formula	system	functional	remark	parent-crystal ΔE vs. bulk monoclinic (P21/c) [meV per cation]
a free-standing (011) film of 3 cation layers cut from polar orthorhombic (Pca21) ZrO2	polar axis c, bare, faces named by its polarization as cut	r2SCAN+rVV10	not checked against measurements	34.8
slab model of the orthorhombic Pca21 HfO2 (111) surface (free-standing, 5 cation layers)	polarization along c, NH3 adsorbed on both sides, 3 per side per 45 Å² surface cell	LDA on r2SCAN+rVV10 geometries	not checked against measurements	48.6
slab model of the orthorhombic Pca21 Hf0.5Zr0.5O2 (011) surface (free-standing, 4 cation layers)	polar axis c, Hf and Zr in alternate planes, 1×2 cell, with 1 × (O²⁻ added on the positive face and O²⁻ taken off on the negative face) per 75 Å² cell, faces named by its polarization as cut	LDA on r2SCAN+rVV10 geometries	not checked against measurements	43.3